Compound; Space group; Method; Atomic volume [Å3/atom]
HfMoSi; P6̄2m; PET-OMAD-S (machine-learned potential); 16.1